crystal  symmetry  method  electronic mean free path ℓ (300 K, phonon scattering only) [nm]  phonon-limited electrical resistivity at 300 K [uOhm cm]
fcc Fe23B6  -  phonons alone in PBEsol, with the spins held in order, at 300 K  2.6  105.29
NiCo7Fe8  R3m  phonons alone in PBEsol, with the spins held in order, at 300 K  51.0  3.03